When Ga5Al3As2Sb6 in Pm is calculated with DFT (r2SCAN), the a is 7.353 Å, the b lattice parameter is 4.261 Å and the cell parameter along the c axis is 14.02 Å.
We ran DFT (PBEsol) on Al incorporated on the Co sublattice (Al_Co) (next to 12 Co) in B6 Co23 in Fm-3m, #225 (sublattice concentration 1/23) and found that its a is 10.29 Å, its mean distance between the dopant and its 12 nearest neighbours is 2.481 Å and its relative variation of the volume per atom is 0.575 %.
We ran DFT (PBEsol) on Tl2WCl4Br2 in C2/m and found that its a is 12.22 Å, its b lattice parameter is 6.870 Å, its cell parameter along the c axis is 6.883 Å, its density is 6.201 g/cm^3, its mean nearest-neighbour distance is 2.606 Å and its conventional-cell β is 124.0 degrees.
We ran r2SCAN+rVV10 on Pb incorporated on the Ge sublattice (Pb_Ge) in Ge1 S1 in P2_1/m, #11 (with 12.5% lead) and found that its a is 4.286 Å, its b lattice parameter is 3.725 Å, its cell parameter along the c axis is 5.703 Å, its mean distance between the dopant and its 3 nearest neighbours is 2.839 Å and its relative variation of the volume per atom is 3.461 %.